Calculated properties

Pt₈SiB₂ (C2/m, No. 12); r2SCAN meta-GGA; ΔHf: -0.31 eV/atom
CsEuZnTe3 (Cmcm); r2SCAN+rVV10; ΔHf: -1.19 eV/atom
RbK₂BAs₂ (C2/c, No. 15); r2SCAN+rVV10; ΔHf: -0.50 eV/atom
NaPb2MnF11 (C2/m); r2SCAN+U; ΔHf: -2.44 eV/atom
LaPdAuGa₂ (P4/nmm, No. 129); r2SCAN meta-GGA; ΔHf: -0.82 eV/atom
Rb₂SrZrSe₄ (P2/m, No. 10); r2SCAN+rVV10; ΔHf: -1.75 eV/atom
Mg₈Ir₂Sn (Immm, No. 71); r2SCAN meta-GGA; ΔHf: -0.28 eV/atom
Y₃Pt₄In₇ (C2/m, No. 12); r2SCAN meta-GGA; ΔHf: -0.82 eV/atom